Computed values

[rev-vdW-DF2] Si(100)-(2×1):H,NH2 (one of each per dimer, NH2 at the same end of every dimer in a row), band of the Hf-Cl stretch of Cl bonded to Hf (mixed with the motion of the slab's own bonds; the lower in wavenumber of 2 such; one mode per cell) at the reacting site after the step N-H* + HfCl4 → N-HfCl3* + HCl, slab model with a cell area of 1.2 nm² (remark: the product may have lower forms): mean bond length ⟨r⟩ of the stretching bonds = 2.416 angstrom
[r2SCAN+rVV10] low-cristobalite SiO2(101) (single-silanol coverage: 4.9 nm⁻²), band of the O-H stretch of OH bonded to Hf (the higher in wavenumber of 2 such; one mode per cell) at the reacting site after the step Hf-O-H* + SiCl4 → Hf-O-SiCl3* + HCl (earlier: HfCl4 binds at O-H and loses Cl as HCl, then H2O replaces the grafted group's Cl with OH, releasing HCl (three times)), slab model with a cell area of 1.6 nm² (remark: the product may have lower forms): mean bond length ⟨r⟩ of the stretching bonds = 0.958 angstrom, Cartesian spring constant between the bonded atoms along the internuclear axis = 51.4 eV/Å²